{"compound": "CuAsSe", "space_group": "P-3m1", "method": "r2SCAN meta-GGA", "field gradient Vzz (Cu) [×10²¹ V/m²]": 4.28, "field gradient's asymmetry (Cu)": 0.00, "quadrupole coupling size (Cu) [MHz]": 22.8, "highest NQR line (Cu) [MHz]": 11.4, "field gradient Vzz (As) [×10²¹ V/m²]": -16.7, "field gradient's asymmetry (As)": 0.00}
{"compound": "PdCuTeO6", "space_group": "C2/c, monoclinic", "method": "r2SCAN+U", "mean Bader basin volume (Cu) [Å³]": 9.6, "mean Bader basin volume (Pd) [Å³]": 10.7, "mean Bader basin volume (Te) [Å³]": 8.6, "mean Bader basin volume (O) [Å³]": 11.9}
{"compound": "GaRh6Ti", "space_group": "P4/mmm, tetragonal", "method": "r2SCAN meta-GGA", "states at the Fermi level per eV per atom of its element (Ti 3d)": 0.44, "states at the Fermi level per eV per atom of its element (Rh 4d)": 0.80, "states at the Fermi level per eV per atom of its element (Ga 4s)": 0.20, "states at the Fermi level per eV per atom of its element (Ga 4p)": 0.088}
{"compound": "Ti3Sn5S12", "space_group": "Pm", "method": "r2SCAN+rVV10", "energy above hull [meV/atom]": 7, "cohesive energy [eV/atom]": 4.41, "density [g/cm³]": 4.22, "formation energy with spin-orbit coupling [eV/atom]": -0.957}
{"compound": "Pd2SbTe3", "space_group": "P-3m1", "method": "r2SCAN meta-GGA", "plasma frequency [eV]": 4.76, "rms Fermi velocity [×10⁵ m/s]": 6.61, "resistivity times mean free path [×10⁻¹⁶ Ω m²]": 15.6, "lowest plasma frequency [eV]": 4.26, "highest plasma frequency [eV]": 4.98, "resistivity times mean free path along best axis [×10⁻¹⁶ Ω m²]": 14.6}
{"compound": "Ga5MoHf2", "space_group": "I4/mmm, tetragonal", "method": "r2SCAN meta-GGA", "quadrupole coupling size (Mo) [MHz]": 3.82, "highest NQR line (Mo) [MHz]": 1.15}
{"compound": "GaCdSbTe", "space_group": "R3m, rhombohedral", "method": "r2SCAN+rVV10", "field gradient Vzz (Sb) [×10²¹ V/m²]": -10.4, "field gradient's asymmetry (Sb)": 0.00, "quadrupole coupling size (Sb) [MHz]": 136, "highest NQR line (Sb) [MHz]": 40.9, "field gradient Vzz (Te) [×10²¹ V/m²]": 18.5, "field gradient's asymmetry (Te)": 0.00}
{"compound": "LaPd3In2", "space_group": "Pnma", "method": "r2SCAN meta-GGA", "energy of formation [eV/atom]": -0.8}
{"compound": "Bi2GeTe4", "space_group": "R-3m, rhombohedral", "method": "r2SCAN+rVV10", "hole mass (in the ab plane) [m_e]": 0.18, "hole mass (along c) [m_e]": 1.1}
{"compound": "In5AgO8", "space_group": "F-43m, cubic", "method": "r2SCAN meta-GGA", "electrons per atom (filled shells, Ag 4d)": 9.6, "band centre from the Fermi level (filled shells, Ag 4d) [eV]": -1.35, "electrons per atom (filled shells, In 5s)": 0.6, "band centre from the Fermi level (filled shells, In 5s) [eV]": -5.98, "electrons per atom (filled shells, In 5p)": 0.7, "band centre from the Fermi level (filled shells, In 5p) [eV]": -4.28}
{"compound": "Na2Sr6Rh", "space_group": "Fm-3m", "method": "r2SCAN meta-GGA", "nearest neighbours (Sr–Rh) [Å]": 2.91, "nearest neighbours (Na–Sr) [Å]": 4.22}
{"compound": "Mn3Zr", "space_group": "R-3m, rhombohedral", "method": "r2SCAN meta-GGA", "mean Bader basin volume (Zr) [Å³]": 16.1, "mean Bader basin volume (Mn) [Å³]": 16.0}
{"compound": "GaMg4Ba5", "space_group": "P4/mmm, tetragonal", "method": "r2SCAN meta-GGA", "interband ε2 (3 eV)": 7.0, "interband ε2 (5 eV)": 2.1}
{"compound": "CuPdTiHf", "space_group": "P4mm, tetragonal", "method": "r2SCAN meta-GGA", "permittivity at 633 nm (ε1)": 6.3, "permittivity at 633 nm (ε2)": 21}
{"compound": "Ag3CoF6", "space_group": "P21/c", "method": "r2SCAN+U", "mean Bader basin volume (Ag) [Å³]": 18.0, "mean Bader basin volume (Co) [Å³]": 7.2, "mean Bader basin volume (F) [Å³]": 12.6}
{"compound": "C17H13ClO2", "space_group": "P21", "method": "r2SCAN+rVV10 shifted to the HSE06 gap", "refractive index at long wavelengths": 1.79, "electronic permittivity": 3.21, "refractive index at 589 nm": 1.84, "birefringence at long wavelengths": 0.186, "birefringence at 589 nm": 0.218, "Abbe number": 20}